Simulation summary

| Formula | Symmetry | Functional | Result |
|---|---|---|---|
| MgNi2P2 | I4/mmm | r2SCAN | resistivity times mean free path, ρλ (along c) 8.483 10⁻¹⁶ Ω m² |
| ordered Hg$_{0.25}$Mg$_{0.75}$O | P$\bar{4}$m2 | r²SCAN-L | volume 13 Å³/atom |